Simulation summary

zinc tungsten oxide (Zn4WO7) [F-43m], -2% isotropic strain within the (111) plane by HSE06@PBE => computed direct band gap 4.714 eV
ordered W0.25Mo0.75Te2 [P-6m2] by PBE0@PBE => computed band gap 1.7 eV
4H-SiC, +1.6% isotropic strain within the (11-20) plane by TPSS => average electron effective mass 0.35 m_e [observed: unstrained SiC (4H, P63mc): electron mass = 0.36 m_e (conductivity)]
Ba2SrTi3O9 [Amm2], -1.5% biaxial strain in the (001) plane by mBJ => average electron effective mass 0.84 m_e
molybdenum rhenium selenide (MoReSe4), atomically thin sheet by RPBE => electronic density of states near the Fermi level (within about 0.2 eV) 0.523 states/eV per atom
lanthanum iron titanium sulfide (La2FeTiS6) [Fm-3m] by MACE-MPA-0 (machine-learned potential) (remark: without LO-TO splitting) => highest optical phonon frequency at Γ 335 cm^-1
rock-salt LaP by DFT-PBE (remark: without LO-TO splitting) => highest optical phonon frequency at Γ 157 cm^-1
L12 PdAu3 [Pm-3m] by DFT-PBEsol => electronic density of states near the Fermi level (within about 0.2 eV) 0.351 states/eV per atom